DFT results

Compound, Symmetry, Case, Method, Remark, Result
4H-SiC, P63mc, "Be on Si's site next to Mg on Si's site, 4H polytype, charge 0, spin 1, on the hexagonal site of Si and the hexagonal site of Si, about C1 symmetry, nucleus: Si with 4 C at 1.84 to 1.90 Å, 1.87 Å from the atom with the most spin", PBEsol on HSE06 geometries, may be spin-contaminated; the isotropic part lacks core polarization, isotropic part of the ²⁹Si hyperfine tensor 8.59 MHz; anisotropic ²⁹Si hyperfine constant b (A∥ = a + 2b) -1.04 MHz
Mo substituting for Sc at the Σ11 (113)[1-10] symmetric tilt grain boundary in L12 Al3Sc, -, 0.9 solute atoms per nm², r2SCAN + Landauer transport, this method missed its lab check on pure metals' clean boundaries; may not be converged, ΔγGB (specific resistance change from the clean GB) 0.030 fΩ m²; AR 1.77 fΩ m²; average probability of electron reflection 50.3 %; Landauer conductance divided by cross-sectional area 0.2844 ×10¹⁵ S/m²
"V_O defect in amorphous In-Y oxide, In/Y = 5/1", -, -, DD-PBE0, "a learned potential made the glass; leaves out levels buried in the valence band; some of its traps are shallow in r2SCAN, and may ionise in a larger cell", "σ(occupied KS defect level) over sites, q = 0 0.29 eV"
cleavage of AlH(CH3O)* into Al(CH3O)* + H* on a D0₂₃ ZrAl3(110) slab terminated by Al, -, -, r2SCAN+rVV10//rev-vdW-DF2, the same calculation in rev-vdW-DF2 missed its lab check, activation energy from the adsorbed reactant 0.69 eV
"Si0.5Ge0.5(100) with each dimer bearing OH at its Si end and H at its Ge end, on alternating sides from dimer to dimer along the row", -, "band of the bend of GeH bonded to three Si (2 modes per cell) at the reacting site before the step O-H* + HfCl4 → O-HfCl3* + HCl, 1.2 nm² per periodic cell", DFT-PBEsol, not checked against measurements; one random arrangement of the alloy, out-of-plane IR intensity per cell 0.7 km/mol
cyclo[CH(SiI3)CHCHCHCH] adsorbed on Si-terminated HfSi(210) (axes b < c < a), -, -, detailed balance with unit sticking on r2SCAN+rVV10//rev-vdW-DF2, the same calculation in rev-vdW-DF2 missed its lab check on binding energies, common logarithm of the desorption rate coefficient k_des in s⁻¹ at 200 °C -8.5; common logarithm of the desorption rate coefficient k_des in s⁻¹ at 300 °C -3.8; common logarithm of the desorption rate coefficient k_des in s⁻¹ at 400 °C -0.5
the reaction Ni(cyclo[CCHCHCHCH])(NO)* → Ni(NO)* + cyclo[CCHCHCHCH]* on Al-terminated Ni2Al3(10-11), -, -, optB88-vdW//rev-vdW-DF2, "the same calculation in rev-vdW-DF2 missed its lab check; the surface itself rearranges; a lower path, on which other bonds change too, may exist; DFT didn't follow the whole path", activation energy from the adsorbed reactant 1.43 eV
an adlayer of NH2 on Si/Ti-terminated Ti5Si3(0001), -, 1.44 nm² cell, optB88-vdW//rev-vdW-DF2, not checked against measurements; the surface itself rearranges, "integral formation energy per adsorbate at 14.6 nm⁻², NH3(g)/H2(g) references -0.31 eV"
cubic GaAs, -, "Ti interstitial defect, charge +2, spin 1, about C3v symmetry, nucleus: Ga with 4 As at 2.44 to 2.49 Å, 4.7 Å from the atom with the most spin, mean of 6 alike", PBEsol on HSE06 geometries, -, spin-up minus spin-down electron count in the atom's Voronoi cell 0.006 electrons
the second transition state in the aqueous cleavage of the Si-O bond of Si(OH)3-OB(OH)2 (a cluster model of borosilicate glass) by HF2⁻ with NH4⁺, -, "3 further explicit waters, etchant at 1 mol/L, its parts already together, associative path; at this point: 2 H transfers", B3LYP-D4/C-PCM, -, length of the Si–O bond to the leaving group 1.859 Å; imaginary-mode frequency νi (magnitude) 625 cm-1
"SiH3N(C(CH3)(NCH3))(CH3)* → Me-amd* + SiH3* over NiSi(010), Ni/Si termination, axes b < a < c", -, "Me-amd: N,N'-dimethylacetamidinate", RPBE//rev-vdW-DF2, it probably has a faster way to split, activation energy from the adsorbed reactant 0.57 eV; ETS relative to the gas-phase reactant 0.07 eV
ZrCl4 on Si-H-terminated α-cristobalite SiO2(101) (4.9 Si-H per nm²), -, "coverage 0.61 × 10¹⁴ cm⁻², molecular state", HSE06-D3//r2SCAN+rVV10, not checked against measurements, "adsorption energy, defined as E(adsorbate/surface) − E(surface) − E(free adsorbate) -0.53 eV"